According to PBEsol ΔSCF on HSE06 geometries, an O atom (bonded to 3 Si at 1.73 to 1.84 Å; 4.6 Å from the defect's centre; 0.7 Å into the amorphous Si4O5N2 from the interface) at an O vacancy (charge +1; spin moment 1 μB; 4.7 Å into the amorphous Si4O5N2 from the interface) in a stack of Si4O5N2/Si(001) interface (remark: atoms' shifts narrowly missed their lab check; one small model of the interface; atoms move off their sites; a bond of the stack has broken) has an oxygen 1s chemical shift excluding final-state screening, referred to the average photoemission line inside the amorphous Si4O5N2 film without the defect of 2.32 eV and a total minus initial-state O 1s BE shift, both measured from the mean line inside the amorphous Si4O5N2 with the defect absent of -0.88 eV. At the r2SCAN ΔSCF on r2SCAN+rVV10 geometries level, an O atom (in a molecule with no bond to the surface; bonded to C and Hf; O-C 1.39 Å, O-Hf 1.90 Å) of intact adsorbed Hf(OMe)4 on Ru(0001) with 1 ML of H in fcc sites (adsorbed at an areal density of 0.99/nm²) (remark: not checked against measurements) shows an initial-state part of the O 1s shift (relative to O bonded to C and Hf in gaseous Hf(OMe)4, after adding the adsorbate-free surface's work function) of 1.08 eV. At the r2SCAN ΔSCF on r2SCAN+rVV10 geometries level, an O atom (in HO2; bonded to H and O, and to La of the surface; donating an H bond to O) of the adsorbed product of the step OH* + H2O2 → OOH* + H2O on hydroxyl-terminated hexagonal La2O3(0001) with a surface OH density of 10.0 nm⁻² (adsorbed at an areal density of 0.83/nm²) (remark: its lab check passed, but had no case like this; one of several forms of this termination; the surface is metastable, as it has a lower form; the substrate's O line converged slowly; the product may have lower forms) shows a ΔBE_initial(O 1s) vs. substrate peak of 3.15 eV.